Calculated properties

Formula, Symmetry, Case, Theory, Remark, Result
lithium cuprate (Li₂CuO₂), #71, "(010) surface plane, 7.4 Å film", DFT (PBEsol), -, density of electronic states g(E) within roughly 0.2 eV on either side of the Fermi level 0.652 states/eV per atom
face-centered cubic copper(111) surface, -, 16.8 Å film, r2SCAN+D3(BJ), -, density of electronic states g(E) within roughly 0.2 eV on either side of the Fermi level 0.306 states/eV per atom
W₄Mo(0001) surface, #166, 4.6 Å film, DFT (PBEsol), doubtful, density of electronic states g(E) within roughly 0.2 eV on either side of the Fermi level 0.703 states/eV per atom
fcc palladium(001) surface, -, 9.8 Å film, rVV10, -, density of electronic states g(E) within roughly 0.2 eV on either side of the Fermi level 2.066 states/eV per atom
C14 Mg₂Y(10-10) surface, -, 5.2 Å film, DFT (PBEsol), -, density of electronic states g(E) within roughly 0.2 eV on either side of the Fermi level 1.335 states/eV per atom
SnHgSeTe, #160, "2D sheet, 4 layers", PBE+D3(BJ), -, density of electronic states g(E) within roughly 0.2 eV on either side of the Fermi level 0.172 states/eV per atom
IrCo2, P-3m1, -, r2SCAN meta-GGA, -, density of electronic states g(E) within roughly 0.2 eV on either side of the Fermi level 1.002 states/eV per atom; average vF 3.819 10⁵ m/s; spin polarization near EF -66.77 %; maximum atom-resolved spin moment 2.028 μB
Li4CaMgSi2, R3m, -, r2SCAN+D4, -, density of electronic states g(E) within roughly 0.2 eV on either side of the Fermi level 0.085 states/eV per atom
palladium monosilicide (PdSi), #129, "(001) surface plane, 15.1 Å film", DFT (PBEsol), doubtful, density of electronic states g(E) within roughly 0.2 eV on either side of the Fermi level 0.219 states/eV per atom
titanium monosilicide (TiSi), #65, "(010) surface plane, 4.1 Å film", DFT (PBE), -, density of electronic states g(E) within roughly 0.2 eV on either side of the Fermi level 0.539 states/eV per atom
NbNiAl2, I-4m2, "(100) surface, 9.4 Å film", DFT (PBEsol), -, density of electronic states g(E) within roughly 0.2 eV on either side of the Fermi level 0.801 states/eV per atom
RuAl2, -, "(10-10) film, about 15 Å thick ({211} on the underlying cubic axes)", DFT (PBE), doubtful, density of electronic states g(E) within roughly 0.2 eV on either side of the Fermi level 0.584 states/eV per atom
TiW₃Al₂C₂(11-20) surface, #156, 4.5 Å film, DFT (PBEsol), -, density of electronic states g(E) within roughly 0.2 eV on either side of the Fermi level 0.726 states/eV per atom
fcc Ca, Fm-3m, "(110) surface, 11.7 Å film", DFT (PBE), -, density of electronic states g(E) within roughly 0.2 eV on either side of the Fermi level 1.471 states/eV per atom
titanium(III) oxychloride (TiOCl), #59, -, DFT-LDA, -, density of electronic states g(E) within roughly 0.2 eV on either side of the Fermi level 0.492 states/eV per atom
ReSSe, #164, "2D sheet, 2 layers", PBE+D3(BJ), -, density of electronic states g(E) within roughly 0.2 eV on either side of the Fermi level 0.625 states/eV per atom
rock-salt hafnium nitride(001) surface, #225, 6.8 Å film, DFT (PBEsol), -, density of electronic states g(E) within roughly 0.2 eV on either side of the Fermi level 0.278 states/eV per atom
RhAuPb₄(100) surface, #97, 10.7 Å film, DFT (PBE), -, density of electronic states g(E) within roughly 0.2 eV on either side of the Fermi level 0.581 states/eV per atom
rhombohedral bismuth, #166, -, optB86b-vdW, doubtful, density of electronic states g(E) within roughly 0.2 eV on either side of the Fermi level 0.054 states/eV per atom
rutile VO2, P42/mnm, "(100) surface, 11.3 Å film", DFT-LDA, -, density of electronic states g(E) within roughly 0.2 eV on either side of the Fermi level 0.595 states/eV per atom; spin polarization near EF 29.32 %; maximum atom-resolved spin moment 1.083 μB
CuAuSn, -, "(001) surface slab, about 13 Å thick", DFT (PBE), -, density of electronic states g(E) within roughly 0.2 eV on either side of the Fermi level 0.401 states/eV per atom
YNiAl(10-10) surface, #189, 12.1 Å film, DFT (PBE), -, density of electronic states g(E) within roughly 0.2 eV on either side of the Fermi level 0.848 states/eV per atom
TaRe₂, #139, -, DFT (PBE), -, density of electronic states g(E) within roughly 0.2 eV on either side of the Fermi level 0.669 states/eV per atom; average vF 6.381 10⁵ m/s
Pd₂HgCoO₄(100) surface, #12, 5.9 Å film, DFT (PBE), -, density of electronic states g(E) within roughly 0.2 eV on either side of the Fermi level 0.452 states/eV per atom